Simulation summary

compound & space group & system & experiment & functional & remark & result \\
\hline
CoNi2Zn & R-3m & (10-10) surface, 5.1 Å film & - & DFT (r2SCAN) & - & mean distance to the nearest neighbour 2.407 Å; distance between the film's outermost nuclei 4.529 Å; shortest distance between two atoms 2.354 Å \\
NaNdO2 & I41/amd, No. 141 & (001) slab, slab thickness = 5.3 Å & - & DFT (PBEsol) & - & work function 2.35 eV \\
WRuNi2 & I-4m2, No. 119 & (100) slab, slab thickness = 3.7 Å & - & hybrid DFT (HSE06) & - & calculated band gap 0.00 eV \\
YLuO3 & R-3 & (10-11) surface, 9.3 Å film & - & HSEsol & - & electron affinity 1.51 eV \\
PuRh2Si2 & I4/mmm, No. 139 & - & - & GAM & not the ground state & density of states within about 0.4 eV of the Fermi level 1.455 states/eV per atom; spin polarisation near the Fermi level 70.24 %; largest spin moment on one atom 5.296 μB \\
Ir4Pt5 & I4/mmm, No. 139 & - & - & DFT (r2SCAN) & - & energy of formation 0.08 eV/atom \\
Pd3Au2In2 & R-3m & neutral In vacancy, 28-atom cell & - & DFT (r2SCAN) & - & density of states within about 0.4 eV of the Fermi level 0.369 states/eV per atom \\
TaMo5W3 & Imm2 & - & - & DFT (LDA) & - & calculated band gap 0.00 eV \\
Au4In3Sb & I4/mmm, No. 139 & - & - & DFT (r2SCAN) & doubtful & density of states within about 0.4 eV of the Fermi level 0.329 states/eV per atom \\
Zr4SiC2 & P21/m, No. 11 & neutral interstitial C, 28-atom simulation cell, with respect to the elemental phases & - & PET-OMat-S (machine-learned potential) & - & defect formation energy 0.20 eV \\
Cd3HgTe4 & P-4m2, No. 115 & Te-site Se (next to 2 Cd and 2 Hg), 6.25% Se-doped & Cd0.75Hg0.25Te (alloy, F-43m): optical gap = 1.03 eV (film, electrodeposited, annealed at 300 C, optical absorption) & vdW-DF-cx & - & calculated widest gap near the Fermi level 0.279 eV; calculated gap between filled and empty levels 0.279 eV \\
PtSSe & Pm, No. 6 & two-dimensional structure, 2-layer stack & - & r2SCAN+SOC & - & electron affinity 4.64 eV \\
Ba6PtSb2 & P31m, No. 157 & - & - & DFT (r2SCAN) & - & density of states within about 0.4 eV of the Fermi level 0.892 states/eV per atom \\
Sn5Ge2Si5 & P1, No. 1 & Sn-site Ga (site 1 of 5), 1 in every 10 substituted & - & DFT (r2SCAN) & - & lattice constant a 4.123 Å; lattice constant b 7.261 Å; lattice constant c 11.10 Å; mean distance from the doped site to its 4 nearest neighbours 2.498 Å; change in volume per atom -2.479 % \\
Al2CO & P-4m2 & neutral C vacancy, 32-atom cell & - & DD-RSH-CAM & - & calculated gap between filled and empty levels 0.893 eV \\
Tl4ZrTe4 & C2/m, No. 12 & (110) slab, slab thickness = 16.2 Å & - & HISS+SOC & - & calculated band gap 1.31 eV \\